DFT results

[r2SCAN] Hf2V6SiGe3 (C2): mean bond length between the V site and its 15 nearest neighbours = 2.958 Å